Simulation summary

DFT-PBEsol gives a (100) thin film of Ru<sub>4</sub>Ni<sub>3</sub> (about 8 Å thick ({221} on the underlying cubic axes), with Rh for the outermost Ru) an average nearest-neighbor distance ⟨d<sub>NN</sub>⟩ of 2.482 Å, a vertical distance between the top and bottom atoms of 7.699 Å and a shortest interatomic distance between a substituted site and the remainder of the film of 2.446 Å.